Calculated properties

## CrGe₂ [P6₂22]
GGA-PBEsol results
volumetric mass density: 8.11 g/cc
formation energy ΔEcp relative to the most competing phases: 74 meV per atom

## Ir₂Nd₂O₇ pyrochlore
r²SCAN results
volumetric mass density: 9.30 g/cc
formation energy ΔEcp relative to the most competing phases: -1 meV per atom
electronic density of states at the Fermi level N(EF): 0.28 per eV per atom

## AlLi₄Mg [Immm]
r2SCAN+rVV10 results
volumetric mass density: 1.22 g/cc
formation energy ΔEcp relative to the most competing phases: 19 meV per atom
E_coh per atom: 2.09 eV atom⁻¹
electronic density of states at the Fermi level N(EF): 0.36 per eV per atom

## O₄₈Si₁₅TcZn₁₆ [P1]
PBE0 results
volumetric mass density: 3.47 g/cc
formation energy ΔEcp relative to the most competing phases: 69 meV per atom

## Au₂GeSe₄Sr [C222₁]
r2SCAN+rVV10 results
volumetric mass density: 7.07 g/cc
formation energy ΔEcp relative to the most competing phases: 11 meV per atom
E_coh per atom: 3.78 eV atom⁻¹

## Au₆Ce₃Sn₅ [Pmmn]
r2SCAN+rVV10 results
volumetric mass density: 11.37 g/cc
formation energy ΔEcp relative to the most competing phases: -24 meV per atom
E_coh per atom: 4.45 eV atom⁻¹
electronic density of states at the Fermi level N(EF): 0.40 per eV per atom

## LaO₆Y₃ [Ia3̄]
r2SCAN+rVV10 results
volumetric mass density: 5.33 g/cc
formation energy ΔEcp relative to the most competing phases: 30 meV per atom
E_coh per atom: 7.28 eV atom⁻¹

## C₂MoTi [R3̄m]
r2SCAN+rVV10 results
volumetric mass density: 6.88 g/cc
formation energy ΔEcp relative to the most competing phases: 109 meV per atom
E_coh per atom: 7.13 eV atom⁻¹
electronic density of states at the Fermi level N(EF): 0.31 per eV per atom

## BiSe₃Y₆ [P2₁/m]
r²SCAN results
volumetric mass density: 5.87 g/cc
formation energy ΔEcp relative to the most competing phases: 60 meV per atom
E_coh per atom: 4.84 eV atom⁻¹
electronic density of states at the Fermi level N(EF): 0.46 per eV per atom

## Co₁₄Ni [P4₂/mnm]
r²SCAN results
volumetric mass density: 9.00 g/cc
formation energy ΔEcp relative to the most competing phases: 61 meV per atom
E_coh per atom: 4.67 eV atom⁻¹
electronic density of states at the Fermi level N(EF): 1.05 per eV per atom

## Cd3BeTe4 [I-42m]
r2SCAN+rVV10 results
volumetric mass density: 5.69 g/cc
formation energy ΔEcp relative to the most competing phases: 15 meV per atom
E_coh per atom: 2.71 eV atom⁻¹

## CdPtSm [P6̄2m]
r²SCAN results
volumetric mass density: 11.38 g/cc
formation energy ΔEcp relative to the most competing phases: -38 meV per atom
electronic density of states at the Fermi level N(EF): 0.76 per eV per atom